crystal  system  theory  remark  result
decomposition of adsorbed MoO2(CH3)Cl to adsorbed MoO2Cl and adsorbed CH3 on the Mo(110) surface  -  rev-vdW-DF2  this method puts whole depositions too far uphill  reaction energy at infinite separation of the adsorbed species -0.40 eV
surface step NH3* + Br* → NH2* + HBr* on γ-TiAl(110) terminated by Al  -  RPBE//rev-vdW-DF2  not checked against measurements  reaction energy at infinite separation of the adsorbed species 1.10 eV
reaction Ni(iPr-dad)2* → Ni(iPr-dad)* + iPr-dad* on Si-terminated NiSi2(111)  iPr-dad: 1,4-diisopropyl-1,4-diazabutadiene  r2SCAN+rVV10//rev-vdW-DF2  this method puts whole depositions too far uphill  reaction energy at infinite separation of the adsorbed species -3.64 eV
SiCl2I2_ads → SiClI2_ads + Cl_ads on silicon-terminated tetragonal MoSi2(112)  -  optB88-vdW//rev-vdW-DF2  not checked against measurements; an adsorbate has partly split  reaction energy at infinite separation of the adsorbed species -1.15 eV
the reaction Al(EtCp)(CH3)2* → Al(EtCp)(CH3)* + CH3* on Al/Ni-terminated NiAl(110)  -  RPBE//rev-vdW-DF2  this method puts whole depositions too far uphill  reaction energy at infinite separation of the adsorbed species -0.38 eV
elementary step cyclo[C(CHCH)CHCHCHCH]* + O* -> cyclo[C(CHC)CHCHCHCH]* + OH* on the Rh(111) surface  -  RPBE//rev-vdW-DF2  not checked against measurements  reaction energy at infinite separation of the adsorbed species 0.32 eV
bare Cu(111)  reaction HfCp(NMe2)3 → C11H22HfN3* + H* (by C-H scission; HfCp(NMe2)3 = (cyclopentadienyl)tris(dimethylamido)hafnium) at a full inhibitor layer of hexafluoroacetylacetone (enol) (bound by Hhfac → C5HO2F6* + ½ H2; 2.7 per nm²), less one molecule per cell,, 1.48 nm² cell  optB88-vdW//r2SCAN+rVV10  not checked against measurements; a product has no bond to the surface, and might desorb; the inhibitors move aside, over an unknown barrier  energy change of reaction from isolated reactants to adsorbed products -1.17 eV
*CH3 → *CH2 + *H over Co(0001)  -  RPBE//rev-vdW-DF2  not checked against measurements  reaction energy at infinite separation of the adsorbed species 0.22 eV
decomposition of adsorbed W(CO)6 to adsorbed W(CO)5 and adsorbed CO on the W(110) surface  -  optB88-vdW//rev-vdW-DF2  this method puts whole depositions too far uphill  reaction energy at infinite separation of the adsorbed species -5.25 eV
a-TiO2 (4.1 OH/nm²)  reaction Ru(tmm)(CO)3 → Ru(tmm)(CO)2* + CO (Ru(tmm)(CO)3 = tricarbonyl(trimethylenemethane)ruthenium) at a full inhibitor layer of ethanol (bound by EtOH + OH* → C2H5O* + H2O; 4.1 per nm²), less one molecule per cell,, 1.46 nm² cell  r2SCAN+rVV10  not checked against measurements; one patch of a glass that a learned potential made  energy change of reaction from isolated reactants to adsorbed products 0.76 eV; overall reaction energy, separated reactants to separated products 1.02 eV
elementary step SiFCH3* + * → SiCH3* + F* on TaSi2(10-12) with Si termination  -  optB88-vdW//rev-vdW-DF2  not checked against measurements  reaction energy at infinite separation of the adsorbed species -0.25 eV
elementary step SiH2CH3* → CH3* + SiH2* on Ni-terminated δ-phase Ni2Si(100) (b < a < c setting)  -  r2SCAN+rVV10//rev-vdW-DF2  not checked against measurements  reaction energy at infinite separation of the adsorbed species 0.82 eV